According to PBEsol, tetragonal Hf3SnO8 (space group P-4m2) (at 6 GPa) has an electron band mass of 0.44 mₑ.
According to PBE+D3(BJ), trigonal Cd4S3Se (space group P3m1) (-1.5% (0001) biaxial strain) has an electron band mass of 0.11 mₑ.
At the PBE level, AuCuAl2O4 (space group P-6m2) shows an electron band mass of 0.66 mₑ.
At the PBEsol level, trigonal LaYO3 (space group P3m1) shows an electron band mass of 1.88 mₑ.
At the PBE level, rhombohedral Y2O3 (space group R-3c) ((0001)-plane biaxial strain: +1.5%, cell clamped out of plane) shows an electron band mass of 0.49 mₑ.
According to PBE, tetragonal BaSrHf2O6 (space group P4/mmm) ([001], [110] shear strain component = +2.25%) (remark: doubtful: the result may have an error that comes from the set-up or the analysis) has an electron band mass of 0.49 mₑ.
According to PBEsol, tetragonal Sr3HfZr2O9 (space group P4/mmm) has an electron band mass of 0.49 mₑ.
According to PBEsol+D3(BJ), monoclinic GaAlAs2 (space group Cm) (+2% (001) biaxial strain) has an electron band mass of 0.07 mₑ.
At the SCAN level, monoclinic ZnSn2GeO4 (space group Cm) (at 8 GPa) shows an electron band mass of 0.59 mₑ.
According to PBE, rhombohedral Zr3Si3N8 (space group R3) ((0001)-plane biaxial strain: -4.5%, cell clamped out of plane) has an electron band mass of 1.18 mₑ.
At the PBEsol level, La2O2Se (space group P-3m1) (+1% biaxial strain in the (10-10) plane) (remark: doubtful) shows an electron band mass of 0.84 mₑ.
At the r2SCAN level, monoclinic YSc6InN8 (space group C2/m) shows an electron band mass of 0.31 mₑ.
At the PBE+D3(BJ) level, Hf3TiS8 (space group P2/m) (on the lattice of Hf3ZrS8) (remark: doubtful) shows an electron band mass of 0.80 mₑ.
At the LDA level, Sc3InO6 (space group Pc) shows an electron band mass of 0.61 mₑ.
At the r2SCAN level, In3GaAl2N6 (space group Cm) (-2.4% biaxial strain in the (001) plane) shows an electron band mass of 0.17 mₑ.
According to PBEsol, trigonal Ga6Al2P7As (space group P3m1) (+0.75% (0001) biaxial strain) has an electron band mass of 0.18 mₑ.
At the PBEsol level, Li2NbBiO6 (space group R3) shows an electron band mass of 0.62 mₑ.
According to LAK, 27R-SiC (space group R3m) has an electron band mass of 0.40 mₑ. As measured, SiC (phase not stated) has an electron mass of 0.6 m_e (mean value).
According to PBE, Mg8S7Se (space group P3m1) has an electron band mass of 0.25 mₑ.
At the r2SCAN+D3(BJ) level, rhombohedral GaAl6N7 (space group R3m) ((0001)-plane biaxial strain: +3%, cell clamped out of plane) shows an electron band mass of 0.27 mₑ.
At the PBEsol level, monoclinic NaLiAl2O4 (space group C2/m) shows an electron band mass of 0.44 mₑ.
At the PBE level, tetragonal ScSi2NbO8 (space group I-4m2) (+3.6% (001) biaxial strain) (remark: doubtful) shows an electron band mass of 2.43 mₑ.
At the PBEsol level, SnSi4C5 (space group P3m1) (+3% uniaxial strain along [1-100], other dimensions held) shows an electron band mass of 0.42 mₑ.
According to r2SCAN, orthorhombic CsCu2Br3 (space group Cmcm) (uniaxial strain ε = -1% along [010]) has an electron band mass of 0.35 mₑ.